DFT results

tetragonal Ga4Ti2Lu [I4/mmm], +3.6% [001] uniaxial strain, lateral dimensions fixed | HSE12+SOC | density of states within about 0.2 eV of the Fermi level 0.438 states/eV per atom | energy relative to the unstrained cell 11.42 meV/atom | uniaxial stress, positive in tension 5.603 GPa
fluorite TiO2 [Fm-3m] | RPA@r2SCAN | energy of formation -2.9 eV/atom; vs measured: TiO2 (phase not stated): formation enthalpy = -944.7 kJ/mol (298 K)
GeF2 [P212121] | HSE | calculated smallest direct gap 5.627 eV
NiB2 [P63/mmc] | GGA-PBEsol | volume 8 Å³/atom